Computed values

crystal  system  functional  remark  result
non-crystalline In–Ga–Zn oxide with [In]:[Ga]:[Zn] = 1:1:2  In atom (with a share of the trapped electrons; neighbours O at 2.10, 2.21, 2.22 and 2.64 Å; nearest metal Zn at 2.60 Å; 1.75 Å from the defect) at an O vacancy holding one H (charge -1; as H on metal; the missing O was bonded to 2 Ga and 1 Zn; nearest metals In at 1.8 Å, Zn at 2.1 Å, Ga at 2.7 Å, In at 3.0 Å and Ga at 3.1 Å)  LAK ΔSCF on r²SCAN geometries  not checked against measurements; a learned potential made the glass; it may ionize in a larger cell; metals trap two of the electrons, and in HSE06 such forms are almost never as stable as charge +1; without the cell's charged background, about 0.2 eV higher per unit of positive charge  In 3d BE shift vs. mean In BE of the defect-free film -0.65 eV
InGaZnO4 in a low-density amorphous state at 5.24 g/cm³  In atom (with a share of the trapped electrons; neighbours O at 2.15, 2.18, 2.31 and 2.35 Å; nearest metal Zn at 2.64 Å; 2.8 Å from the defect) at interstitial H (charge -1; as a hydroxyl; nearest metals Ga at 2.5 Å, In at 2.8 Å, Zn at 3.1 Å, Ga at 3.2 Å and Zn at 5.4 Å)  LAK ΔSCF on r²SCAN geometries  not checked against measurements; a learned potential made the glass; it may ionize in a larger cell; metals trap two of the electrons, and in HSE06 such forms are almost never as stable as charge +1; includes a lasting rearrangement of the glass; without the cell's charged background, about 0.2 eV higher per unit of positive charge  In 3d BE shift vs. mean In BE of the defect-free film -0.39 eV
non-crystalline In–Ga–Zn oxide with [In]:[Ga]:[Zn] = 2:1:2  In atom (with a share of the trapped electrons; neighbours O at 2.16, 2.26, 2.28, 2.34 and 2.65 Å; nearest metal Ga at 2.59 Å; 4.85 Å from the defect) at interstitial H (charge -1; as a hydroxyl; nearest metals Zn at 2.3 Å, Ga at 2.5 Å, Ga at 2.5 Å, Zn at 2.6 Å and Zn at 2.8 Å)  r²SCAN ΔSCF  not checked against measurements; a learned potential made the glass; metals trap two of the electrons, and in HSE06 such forms are almost never as stable as charge +1; without the cell's charged background, about 0.2 eV higher per unit of positive charge  In 3d BE shift vs. mean In BE of the defect-free film -0.14 eV
bixbyite diindium trioxide  carbon at the oxygen position (C_O), charge +4, atom: In with 4 O at 2.06 to 2.18 Å and 1 C at 2.28 Å, 2.3 Å from the defect  HSE06 ΔSCF on r²SCAN geometries  such values missed their lab check, which had only other elements; metastable, as the same atoms form a lower defect  In 3d core-level shift relative to the same site in the perfect crystal 1.82 eV; In 3d XPS chemical shift vs. the mean of all indium sites in the defect-free crystal 1.78 eV
amorphous In-Ga-Zn oxide (In:Ga:Zn = 1:3:6)  In atom (neighbours O at 2.03, 2.05, 2.13, 2.42, 2.47 and 2.49 Å; nearest metal Zn at 3.19 Å), defect-free, quenched sample 4  LAK ΔSCF on r²SCAN geometries  not checked against measurements; a learned potential made the glass  In 3d BE shift vs. mean In BE of the defect-free film 0.23 eV
indium zinc oxide (amorphous, 1 In per 1 Zn)  metal atom (of those within 4 Å) whose 1s level changes most at an O vacancy (charge +2)  LAK ΔSCF on r²SCAN geometries  not checked against measurements; a learned potential made the glass; without the cell's charged background, about 0.2 eV higher per unit of positive charge; some sites aren't minima in HSE06; some sites include a lasting rearrangement of the glass  In 3d BE shift vs. the defect-free film's In mean (average of 7 In sites) 0.10 eV; lower end of the range of In 3d binding-energy shifts ΔEb at 7 In sites (zero at the In mean of the film without defects) -0.26 eV; XPS binding-energy shift of In 3d from the indium average in the defect-free film (highest value among 7 sites where the probed atom is In) 0.35 eV
indium zinc oxide (amorphous, 5 In per 1 Zn)  In atom (neighbours O at 2.12, 2.13, 2.16, 2.18 and 2.34 Å; H at 1.98 Å; nearest metal In at 3.16 Å; 1.98 Å from the defect) at interstitial H (charge -1; as H on metal; nearest metals In at 2.0 Å, In at 2.0 Å, In at 2.7 Å, In at 3.1 Å and In at 3.2 Å)  LAK ΔSCF on r²SCAN geometries  not checked against measurements; a learned potential made the glass; usually not the lowest form at this charge; includes a lasting rearrangement of the glass; without the cell's charged background, about 0.2 eV higher per unit of positive charge  In 3d BE shift vs. mean In BE of the defect-free film 0.09 eV
a-HfO2/a-In3GaZn2O8 stack  In atom (bonded to 6 O at 2.10 to 2.30 Å; 2.4 Å into the amorphous In3GaZn2O8 from the interface) in a stack  HSE06 ΔSCF  atoms' shifts narrowly missed their lab check; one small model of the interface  ΔBE(In 3d) vs. the amorphous In3GaZn2O8 interior mean -0.18 eV
indium gallium oxide (amorphous, 1 In per 1 Ga)  In atom (with a share of the trapped electrons; neighbours O at 2.10, 2.17, 2.31 and 2.37 Å; nearest metal In at 2.78 Å; 2.68 Å from the defect) at interstitial H (charge -1; as a hydroxyl; nearest metals Ga at 2.5 Å, In at 2.7 Å, Ga at 2.8 Å, In at 3.1 Å and Ga at 3.3 Å)  HSE06 ΔSCF on r²SCAN geometries  not checked against measurements; a learned potential made the glass; it may ionize in a larger cell; metals trap two of the electrons, and in HSE06 such forms are almost never as stable as charge +1; includes a lasting rearrangement of the glass; without the cell's charged background, about 0.2 eV higher per unit of positive charge  In 3d BE shift vs. mean In BE of the defect-free film -0.81 eV
non-crystalline In–Ga–Zn oxide with [In]:[Ga]:[Zn] = 4:1:1  In atom (with a share of the trapped electrons; neighbours O at 2.10, 2.16, 2.23 and 2.34 Å; nearest metal In at 2.74 Å; 4.59 Å from the defect) at interstitial H (charge -1; as a hydroxyl; nearest metals Ga at 2.5 Å, In at 2.6 Å, In at 2.7 Å, Ga at 2.8 Å and In at 3.1 Å)  HSE06 ΔSCF on r²SCAN geometries  not checked against measurements; a learned potential made the glass; metals trap two of the electrons, and in HSE06 such forms are almost never as stable as charge +1; includes a lasting rearrangement of the glass; without the cell's charged background, about 0.2 eV higher per unit of positive charge  In 3d BE shift vs. mean In BE of the defect-free film -0.35 eV
indium gallium oxide (amorphous, 3 In per 1 Ga)  nearest metal to an H on metal at an O vacancy holding one H (charge +1)  LAK ΔSCF on r²SCAN geometries  not checked against measurements; a learned potential made the glass; without the cell's charged background, about 0.2 eV higher per unit of positive charge; some sites include a lasting rearrangement of the glass  In 3d BE shift vs. the defect-free film's In mean (average of 5 In sites) 0.26 eV; lower end of the range of In 3d binding-energy shifts ΔEb at 5 In sites (zero at the In mean of the film without defects) 0.14 eV; XPS binding-energy shift of In 3d from the indium average in the defect-free film (highest value among 5 sites where the probed atom is In) 0.42 eV
non-crystalline In–Ga–Zn oxide with [In]:[Ga]:[Zn] = 2:1:3  In atom (with a share of the trapped electrons; neighbours O at 2.10, 2.17 and 2.28 Å; nearest metal Ga at 2.66 Å; 1.72 Å from the defect) at an O vacancy holding one H (charge -1; as H on metal; the missing O was bonded to 1 In, 2 Ga and 1 Zn; nearest metals Ga at 1.3 Å, In at 1.7 Å, Zn at 2.7 Å, Ga at 3.1 Å and Zn at 3.3 Å)  r²SCAN ΔSCF  not checked against measurements; a learned potential made the glass; metals trap two of the electrons, and in HSE06 such forms are almost never as stable as charge +1; without the cell's charged background, about 0.2 eV higher per unit of positive charge  In 3d BE shift vs. mean In BE of the defect-free film -0.10 eV
HfO2 on In-terminated InP(001)  In atom (bonded to 3 O at 2.17 to 2.35 Å and 2 P at 2.54 to 2.55 Å; 0.6 Å into the InP from the interface) in a stack  PBEsol ΔSCF on HSE06 geometries  atoms' shifts narrowly missed their lab check; one small model of the interface  ΔEB(In 3d) referenced to the average line position inside the InP -0.07 eV; indium 3d binding energy shift excluding final-state effects, measured from the average line inside the InP -0.43 eV; final-state contribution to the In 3d core-level shift relative to the mean line inside the InP 0.36 eV
amorphous In-Ga-Zn oxide (In:Ga:Zn = 2:1:1)  In atom (neighbours O at 2.03, 2.05, 2.07, 2.19 and 2.52 Å; nearest metal Ga at 3.07 Å; 3.07 Å from the defect) at interstitial H (charge +1; as a hydroxyl; nearest metals Zn at 2.5 Å, In at 2.5 Å, In at 2.6 Å, Ga at 2.7 Å and In at 3.1 Å)  HSE06 ΔSCF on r²SCAN geometries  not checked against measurements; a learned potential made the glass; without the cell's charged background, about 0.2 eV higher per unit of positive charge  In 3d BE shift vs. mean In BE of the defect-free film 0.50 eV
non-crystalline In–Ga–Zn oxide with [In]:[Ga]:[Zn] = 4:2:3  In atom (with a share of the trapped electrons; neighbours O at 2.09, 2.20, 2.20 and 2.33 Å; nearest metal In at 2.75 Å; 2.15 Å from the defect) at an O vacancy holding one H (charge -1; as H on metal; the missing O was bonded to 3 In; nearest metals In at 1.7 Å, In at 2.1 Å, In at 2.3 Å, Ga at 3.0 Å and Zn at 3.1 Å)  HSE06 ΔSCF on r²SCAN geometries  not checked against measurements; a learned potential made the glass; it may ionize in a larger cell; metals trap two of the electrons, and in HSE06 such forms are almost never as stable as charge +1; without the cell's charged background, about 0.2 eV higher per unit of positive charge  In 3d BE shift vs. mean In BE of the defect-free film -0.42 eV
amorphous In-Zn oxide (In:Zn = 1:2)  In atom (with a share of the trapped electrons; neighbours O at 2.18, 2.20, 2.26 and 2.36 Å; nearest metal Zn at 2.68 Å; 3.21 Å from the defect) at interstitial H (charge -1; as a hydroxyl; nearest metals Zn at 2.5 Å, Zn at 2.5 Å, Zn at 2.7 Å, In at 2.9 Å and Zn at 3.1 Å)  HSE06 ΔSCF on r²SCAN geometries  not checked against measurements; a learned potential made the glass; it may ionize in a larger cell; metals trap two of the electrons, and in HSE06 such forms are almost never as stable as charge +1; includes a lasting rearrangement of the glass; without the cell's charged background, about 0.2 eV higher per unit of positive charge  In 3d BE shift vs. mean In BE of the defect-free film -0.34 eV
indium gallium oxide (amorphous, 1 In per 5 Ga)  In atom (neighbours O at 2.07, 2.08, 2.13, 2.15 and 2.15 Å; nearest metal Ga at 2.93 Å; 3.0 Å from the defect) at an O vacancy (charge +2; the missing O was bonded to 2 In and 2 Ga; nearest metals Ga at 2.0 Å, In at 2.4 Å, In at 3.0 Å, Ga at 3.1 Å and In at 3.3 Å)  r²SCAN ΔSCF  not checked against measurements; a learned potential made the glass; includes a lasting rearrangement of the glass; without the cell's charged background, about 0.2 eV higher per unit of positive charge  In 3d BE shift vs. mean In BE of the defect-free film 0.38 eV
a-HfO2/a-InGaZn4O7 stack  In atom (bonded to 5 O at 2.07 to 2.29 Å; 4.8 Å into the amorphous InGaZn4O7 from the interface) in a stack  HSE06 ΔSCF  atoms' shifts narrowly missed their lab check; one small model of the interface  ΔBE(In 3d) vs. the amorphous InGaZn4O7 interior mean 0.21 eV
non-crystalline In–Ga–Zn oxide with [In]:[Ga]:[Zn] = 10:1:1  metal with a share of the trapped electrons at an O vacancy (charge 0)  HSE06 ΔSCF on r²SCAN geometries  not checked against measurements; a learned potential made the glass; most sites may ionize in a larger cell; some sites include a lasting rearrangement of the glass  average In 3d binding energy shift of the 9 In atoms coordinated by 5 O, with respect to the In average in the defect-free film -0.36 eV
indium monophosphide (InP)  hydrogen in an interstitial position paired with oxygen at the phosphorus position (H_i–O_P), charge +2, atom: In with 1 O at 2.29 Å and 3 P at 2.53 to 2.56 Å, 2.3 Å from the defect  PBEsol ΔSCF on r²SCAN geometries  such values missed their lab check, which had only other elements; one k-point can split like atoms by about 0.3 eV  In 3d core-level shift relative to the perfect crystal 0.75 eV
amorphous In-Ga oxide (In:Ga = 2:1)  In atom (with a share of the trapped electrons; neighbours O at 2.08, 2.10 and 2.12 Å; nearest metal In at 2.90 Å; 3.64 Å from the defect) at interstitial H (charge -1; as a hydroxyl; nearest metals Ga at 2.3 Å, In at 2.6 Å, Ga at 2.7 Å, In at 3.0 Å and Ga at 3.5 Å)  LAK ΔSCF on r²SCAN geometries  not checked against measurements; a learned potential made the glass; it may ionize in a larger cell; metals trap two of the electrons, and in HSE06 such forms are almost never as stable as charge +1; includes a lasting rearrangement of the glass; without the cell's charged background, about 0.2 eV higher per unit of positive charge  In 3d BE shift vs. mean In BE of the defect-free film -1.04 eV
non-crystalline In–Ga–Zn oxide with [In]:[Ga]:[Zn] = 1:4:1  In atom (neighbours O at 2.02, 2.06, 2.08, 2.20 and 2.56 Å; nearest metal Ga at 3.33 Å), defect-free quenched configuration #1  HSE06 ΔSCF on r²SCAN geometries  not checked against measurements; a learned potential made the glass  In 3d BE shift vs. mean In BE of the defect-free film 0.13 eV
non-crystalline In–Ga–Zn oxide with [In]:[Ga]:[Zn] = 5:1:3  In atom (neighbours O at 2.11, 2.13, 2.15, 2.29, 2.31 and 2.36 Å; nearest metal Ga at 3.02 Å; 2.77 Å from the defect) at interstitial H (charge +1; as a hydroxyl; nearest metals Zn at 2.4 Å, In at 2.7 Å, Ga at 2.8 Å, In at 2.8 Å and Zn at 3.0 Å)  HSE06 ΔSCF on r²SCAN geometries  not checked against measurements; a learned potential made the glass; without the cell's charged background, about 0.2 eV higher per unit of positive charge  In 3d BE shift vs. mean In BE of the defect-free film 0.09 eV